r²SCAN+rVV10 run on 4-atom Cu cluster on β-Si3N4(0001) with 6.0 Si-H and 6.0 NH per nm², lowest-energy 3D or upright configuration finished: shortest Cu-Cu distance in the cluster = 2.26 Å, shortest distance to a surface H atom = 1.58 Å, q_B(cluster) = -0.02 e, Σm_Hirshfeld over the cluster atoms (spin only) = 0.0 μ_B, cluster–support adhesion energy, E_adh (gas-phase cluster fixed in the adsorbed geometry as reference, positive for binding) = 1.92 eV
r²SCAN with semicore states run on amorphous In-Ga-Zn-O (In:Ga:Zn = 10:1:1), O atom (bonded to 4 In at 2.15 to 2.63 Å), pristine, quenched model 2 (remark: such values missed their lab check; a learned potential made the glass) finished: oxygen-17 quadrupolar coupling C_Q = 0.79 MHz
HSE06-D3(BJ)//r²SCAN+rVV10 run on δ-ZnCl2(100), reaction Zn* + CH3CN(g) → Zn(CH3CN)* at a top Zn atom (originally bonded to 4 Cl), 1.82 nm² cell (remark: not checked against measurements) finished: reaction energy ΔE for taking up the ligand = -0.46 eV
LAK on r²SCAN geometries run on amorphous In-Ga-Zn-O (In:Ga:Zn = 1:2:1), Ga atom (bonded to 4 O at 1.83 to 1.86 Å), pristine, quenched model 3 (remark: such values missed their lab check; a learned potential made the glass) finished: gallium-71 quadrupolar coupling C_Q = 10.0 MHz
HISS run on GaN, Fe at the Ga position (Fe_{Ga}), total magnetic moment 5 μB for q = 0 and 4 μB for q = -1 (remark: this level is far from its measurements; such values missed their lab check) finished: vertical transition energy for radiative electron capture, initial charge state 0 = 0.69 eV, vertical photoionisation energy for electron release from charge state -1 = 1.92 eV, vertical photoluminescence energy for hole capture at charge -1 = 2.14 eV, vertical optical transition energy for hole ionization at q = 0 = 3.37 eV
PBEsol run on wurtzite Al0.67Sc0.33N with Y on 8.33% of the cation sites, (0001) film at -3% biaxial strain, one quasi-random Al28Sc16Y4N48 cell, single domain (remark: not checked against measurements) finished: elastic stiffness coefficient c11 (Voigt notation) = 276 GPa, elastic stiffness coefficient c12 (Voigt notation) = 156 GPa, elastic stiffness coefficient c13 (Voigt notation) = 128 GPa, elastic stiffness coefficient c33 (Voigt notation) = 236 GPa, elastic stiffness coefficient c44 (Voigt notation) = 67 GPa
RPBE ΔSCF on r²SCAN+rVV10 geometries run on bare NiSi(010), in the setting Pnma, whose b is the shortest axis, surface Ni atom (bonded to 4 Si, and to I of the adsorbate; 0.1 Å above the adsorbate-free surface's top heavy atom) beside reacted SiH2I2 (split into SiH2 (on Ni and Si), I (on Ni) and I (on Si)), coverage 0.89 per nm² (remark: its lab check passed, but had no case like this; the thin slab distorts; the surface is metastable, as it has a lower form; its calibration, in a metal, may not carry over; other products may be lower) finished: Ni 2p3/2 core-level binding energy relative to E_F (calibrated against one experimental peak) = 852.87 eV
PBE0-D3(BJ)//ωB97X-D3(BJ) run on gas-phase dissociation Hf(NMe2)2(OH)2 → Hf(NMe2)(OH)2 + NMe2 (remark: not checked against measurements) finished: bond dissociation energy at 0 K = 3.80 eV
HSE06-D3(BJ)//r²SCAN+rVV10 run on amorphous SiO2 with 4.1 OH per nm², etch step (*O)2Si(OH)2 + HF(g) → (*O)2SiF(OH) + H2O(g) (HF replacing OH, with a neighbouring group of the surface as the proton's relay), at a site where one Si atom starts bonded to O at 1.60, O at 1.63, O at 1.64, O at 1.64 Å, 1.45 nm² cell (remark: not checked against measurements; one patch of a glass that a learned potential made; one site of one small amorphous model; the surface is metastable, as it has a lower form) finished: adsorption energy before reaction (negative if bound) = -0.74 eV, ΔE_rxn (separated reactants → separated products) = -0.04 eV, minimum ΔE_rxn over the sites sampled (separated reactants → separated products) = -0.27 eV, energy of the adsorbed product state with respect to the separated reactants = -0.20 eV
ωB97M-V/SMD//B3LYP-D4 run on second transition state for Ge–Si bond cleavage by aqueous F⁻ in the SiGe cluster model Ge(GeH3)(SiH3)(OH)-SiH3, 3 further explicit waters, etchant at 1 mol/L, direct path with no adduct; at this point: H transfer finished: intrinsic atomic orbital (IAO) charge on the Ge center = 0.91 e, IAO atomic charge on the departing Si atom = -0.01 e
optB88-vdW//r²SCAN+rVV10 run on w-CoO(0001) with a bridging OH density of 5.7 × 10¹⁴ cm⁻² (Co native oxide model), reaction C6H6N* + H* → aniline at a full inhibitor layer of aniline (bound by aniline + OH* → C6H6N* + H2O; 3.6 per nm²), 1.40 nm² periodic slab model (remark: r2SCAN+rVV10 missed its lab check on layers' densities and losses; other bonds change too; this method nearly closes the oxide's gap) finished: reaction energy ΔE, products fully separated = 1.61 eV, byproduct desorption energy, E_des = 1.24 eV
optB88-vdW//rev-vdW-DF2 run on MoF6* → MoF5* + F* on Mo(110) precovered with 23.2 B/nm², periodic surface cell of 1.12 square nanometres (remark: the same calculation in rev-vdW-DF2 missed its lab check on clean surfaces' barriers; only an estimate, as no saddle converged) finished: TS energy vs. gas-phase reactant = -0.79 eV